crystal & case & functional & remark & result \\
\hline
V_O + S near the interface of a-Al$_2$O$_3$ on a-InGaZn$_4$O$_7$ & 0.2 Å into the amorphous Al2O3 from interface 1 & HSE06 hybrid DFT & one site in one model; the passivant doesn't stay bonded at the defect & net spin moment (charge state +6) 0.00 μB; length of the S atom's shortest bond, to O (charge state +6) 1.466 Å; intrinsic atomic orbital (IAO) charge of the S atom (charge state +6) 1.66 e \\
V_O + S near the interface of a-SiO$_2$ on a-InGaZnO$_4$ & 3.3 Å into the amorphous InGaZnO4 from interface 1 & HSE06 hybrid DFT & one site in one model & net spin moment (charge state +2) 0.00 μB; length of the S atom's shortest bond, to O (charge state +2) 1.639 Å; intrinsic atomic orbital (IAO) charge of the S atom (charge state +2) 0.18 e \\
V_Ga near the interface of HfO$_2$ with the (0001) face of GaN & 1.6 Å into the GaN from interface 2, the N face, (000-1), of GaN against HfO2, at a site bonded to 4 N & HSE06 hybrid DFT & one site in one model & net spin moment (charge state 0) 1 μB; shortest distance across the vacancy, N-N (charge state 0) 1.33 Å; largest Hirshfeld spin of one atom, on N (charge state 0) 0.50 μB \\
Al vacancy near the interface of pseudomorphic Al$_{0.25}$Ga$_{0.75}$N on GaN(0001) & 6.1 Å into the Al0.25Ga0.75N from interface 2, the N face, (000-1), of GaN against Al0.25Ga0.75N, at a site bonded to 4 N & HSE06 hybrid DFT & one site in one model & net spin moment (charge state -1) 2 μB; shortest distance across the vacancy, N-N (charge state -1) 3.42 Å; largest Hirshfeld spin of one atom, on N (charge state -1) 0.74 μB \\
a C vacancy with added 2 H near the interface of SiO2 on the polar faces of 4H-SiC & 3.8 Å into the 4H-SiC from interface 1, the Si face, (0001), of 4H-SiC against SiO2 & HSE06 hybrid DFT & one site in one model & net spin moment (charge state +1) 1 μB; largest Hirshfeld spin of one atom, on Si (charge state +1) 0.22 μB \\
oxygen vacancy with an added nitrogen atom near the interface of monoclinic HfO$_2$(001) deposited on amorphous SiO$_2$ & 0.7 Å into the monoclinic HfO2 from interface 1 & HSE06 hybrid DFT & one site in one model & net spin moment (charge state +2) 1 μB; length of the N atom's shortest bond, to O (charge state +2) 1.345 Å; intrinsic atomic orbital (IAO) charge of the N atom (charge state +2) -0.31 e; largest Hirshfeld spin of one atom, on N (charge state +2) 0.61 μB \\
interstitial H near the interface of amorphous SiO2 on β-Ga2O3(010) & 3.4 Å into the amorphous SiO2 from interface 1, bonded to 1 O at charge +1, bonded to 1 Si at charge -1 & HSE06 hybrid DFT & one site in one model; its depth differs with its charge & net spin moment (charge state -1) 0.00 μB; length of the H atom's shortest bond, to Si (charge state -1) 1.487 Å; intrinsic atomic orbital (IAO) charge of the H atom (charge state -1) -0.17 e \\
Ge dangling bond (backed by two Si and one Ge) with added OH near the interface of SiO2 on relaxed Si0.25Ge0.75(001) & 0.9 Å into the Si0.25Ge0.75 from interface 1 & HSE06 hybrid DFT & one site in one model; the passivant also bonds to other atoms; its rebonding leaves an atom further out short of a bond & net spin moment (charge state +2) 0.00 μB \\